Compound & Symmetry & System & Method & Remark & Result \\
\hline
bare Ru(0001) & - & RuO4 adsorbed on a full inhibitor layer of methanethiol (bound by MeSH → CH3S* + ½ H2; 6.3 per nm²), less one molecule per cell,, 1.57 nm² cell & transition-state theory on optB88-vdW//r2SCAN+rVV10 & not checked against measurements; the inhibitors move aside, over an unknown barrier; with estimated vibrations & Arrhenius activation energy of molecular desorption (250 °C) 3.14 eV; log10 of the rate constant of molecular desorption in s⁻¹ (150 °C) -19.6; log10 of the rate constant of molecular desorption in s⁻¹ (250 °C) -12.5; log10 of the rate constant of molecular desorption in s⁻¹ (350 °C) -7.7 \\
the gas-phase dissociative ionization e⁻ + Sn(tBu) → Sn⁺ + tBu + 2 e⁻ & - & - & ωB97M-V//ωB97X-D3(BJ) & not checked against measurements & thermochemical threshold energy at 0 K 8.79 eV \\
reaction Mo((CH3)3CN)2Cl2* + Zn(C2H5)2* → Mo((CH3)3CN)2Cl* + Zn(C2H5)2Cl* on Mo(110) & - & - & harmonic transition-state theory on RPBE//rev-vdW-DF2 & close to its periodic image, so may depend on the cell's size; the barrier may be far too high, as the path may not begin at the reactant's lowest pose; only an estimate, as no saddle converged; a reactant or product has no intact minimum & log10 of the forward rate constant in s⁻¹ (200 °C, per site at unit coverages) -10.6; log10 of the forward rate constant in s⁻¹ (300 °C, per site at unit coverages) -6.8; log10 of the forward rate constant in s⁻¹ (400 °C, per site at unit coverages) -4.2 \\
wurtzite gallium nitride & P6$_3$mc & vacancy–hydrogen defect pair ($\mathrm{Vac_{N}}$–$\mathrm{H_{i}}$), charge +2, C3v symmetry, local vibrational mode: the 2nd highest of 2 & r2SCAN & the H fills the vacancy; may lie within the host's longitudinal optical band & share of the mode's kinetic energy (on the defect's H) 0.53; share of the mode's kinetic energy (on a nearby N, the higher in share of 2 such) 0.07; share of the mode's kinetic energy (on a nearby N, the lower in share of 2 such) 0.02; angle of the motion from the c axis (for the defect's H) 9 degrees \\